DFT results

formula	case	theory	remark	PL FWHM (0 K, hole capture, initial charge -1) [eV]
m-HfO<sub>2</sub>	ruthenium dopant on a hafnium site (RuHf), overall spin moment 2 μB when the defect charge is 0, 1 μB when it is -1	HSE	the host also self-traps holes; such values missed their lab check	0.51